DFT results

* LiMnO2 (P2/c): DFT-PBE shortest distance from Mn to its first shell of neighbours 1.903 Å, longest distance from Mn to its first shell of neighbours 1.946 Å
* MnBr2 (C2/m): rev-vdW-DF2 shortest distance from Mn to its first shell of neighbours 2.673 Å, longest distance from Mn to its first shell of neighbours 2.684 Å
* MnFe2Co (C2/m): DFT-PBE shortest distance from Mn to its first shell of neighbours 2.436 Å, longest distance from Mn to its first shell of neighbours 2.468 Å
* CrMnPGe (No. 8): DFT-PBEsol (remark: doubtful) shortest distance from Mn to its first shell of neighbours 2.256 Å, longest distance from Mn to its first shell of neighbours 2.489 Å
* Mg2MnSe3 (C2/m): DFT-PBEsol shortest distance from Mn to its first shell of neighbours 2.677 Å, longest distance from Mn to its first shell of neighbours 2.701 Å
* Ta2VMn (No. 10): DFT-PBE shortest distance from Mn to its first shell of neighbours 2.615 Å, longest distance from Mn to its first shell of neighbours 3.181 Å
* MnFe2Ni3 (No. 10): DFT-PBEsol shortest distance from Mn to its first shell of neighbours 2.463 Å, longest distance from Mn to its first shell of neighbours 2.496 Å
* MnFe3 (P2/m): DFT-PBEsol shortest distance from Mn to its first shell of neighbours 2.389 Å, longest distance from Mn to its first shell of neighbours 2.413 Å
* MnHgSe2 (No. 8): DFT-PBE shortest distance from Mn to its first shell of neighbours 2.521 Å, longest distance from Mn to its first shell of neighbours 2.575 Å
* MnBi2Se4 (No. 12): DFT-PBEsol shortest distance from Mn to its first shell of neighbours 2.535 Å, longest distance from Mn to its first shell of neighbours 2.729 Å
* CaMnO2 (No. 12): DFT-PBE shortest distance from Mn to its first shell of neighbours 2.272 Å, longest distance from Mn to its first shell of neighbours 2.287 Å
* MnFe4Co3 (Pm): DFT-PBEsol shortest distance from Mn to its first shell of neighbours 2.427 Å, longest distance from Mn to its first shell of neighbours 2.445 Å